We ran DFT (r2SCAN) on CaSn2Bi2 (R-3m) (-3% biaxial strain in the (10-10) plane, other dimensions held) and found that its DOS near EF (about ±0.2 eV) is 0.072 states/eV per atom, its elastic strain energy is 17.30 meV atom⁻¹ and its ⟨σ∥⟩ (tension positive) is -3.081 GPa.
When Cu8GaGe2 (Immm) (on the lattice of Ni8GaGe2) is calculated with DFT (r2SCAN), the nearest-neighbor distance averaged over all atoms is 2.394 Å and the first-shell ⟨d⟩ at the Cu site is 2.532 Å.
When V2ReS4Se2 (P3m1, no. 156) is calculated with rVV10, the net spin moment is 0.18 μB per atom.
We ran MS0 on Al7P2As3Sb2 (R3m, no. 160) and found that its average electron effective mass is 0.34 mₑ.
When HgCd2SnS4 (Cmmm, no. 65) is calculated with DFT (r2SCAN), the enthalpy of formation is -0.47 eV/atom.
We ran DFT (r2SCAN) on Sr3Li2Zn2As4 (P-3m1, no. 164) and found that its enthalpy of formation is -1.02 eV/atom.
We ran evGW0@r2SCAN on C6H4BrNO (P2_1, no. 4) and found that its calculated smallest direct gap is 2.624 eV.
We ran WC on ordered LiTaSe1.5S0.5 (P3m1, no. 156) and found that its hole conductivity effective mass (directional harmonic mean) is 0.694 mₑ.